Calculated properties

Formula	Space group	Case	Theory	Remark	Maximum zone-center phonon frequency (no LO-TO splitting) [cm-1]
TiTa	Cmmm, #65	uniaxial strain ε = +2.4% along [100]	PBE	without LO-TO splitting	176